compound; symmetry; case; method; remark; substitution energy E_sub [eV]
trigonal Zr5Te6; P-3m1; Nb-on-Zr substitution (Nb(Zr)) (site 1 of 4), 1-in-15 replacement; PET-OMat-S (machine-learned potential); -; 1.46
SrGeP2O8; C2/m; Pb substituting for Ge, 1 in 4; optB86b-vdW; doubtful: it includes the strain energy of another functional's geometry; 2.72
monoclinic BaSb2P; C2/m; Rb-on-Ba substitution (Rb(Ba)), 1-in-8 replacement; PET-OMat-S (machine-learned potential); -; 1.44
monoclinic ordered MgHf0.5Zr0.5N2; P2/m; Ga-on-Mg substitution (Ga(Mg)) (site 1 of 2), 1-in-8 replacement; PET-OMat-S (machine-learned potential); -; 2.47